Task: estimate the ωB97M(2) with measured sublimation enthalpies result for the reaction 1/2 [RhCl(CO)2]2(g) → Rh(s) + 1/2 Cl2(g) + 2 CO(g) (remark: the same calculation in ωB97M-V missed its lab check).
Answer: reaction enthalpy ΔH at T = 298 K 2.09 eV